Computed values

Formula  Space group  Method  Remark  Result
BaHoAgSe$_2$S  Cmcm, orthorhombic  r2SCAN+rVV10 shifted to the HSE06 gap  4f levels left out  computed energy difference ΔE (absorption onset minus band gap) 0.55 eV; threshold energy for direct absorption of 10 per micrometer 3.66 eV; direct optical absorption coefficient α at λ = 589 nm 0.00 per μm; ideal solar cell efficiency η (thickness L = 0.5 μm, direct absorption) 6.9 %
C9H6DyN3O7  P-1  r2SCAN+rVV10  -  Pugh's ratio B/G 2.11; speed of longitudinal sound waves 4.38 km/s; transverse sound velocity 2.36 km/s; average elastic wave velocity v$_m$ 2.63 km/s; Debye temperature T$_D$ 363 K; lower limit of lattice thermal conductivity 1.1 W m⁻¹ K⁻¹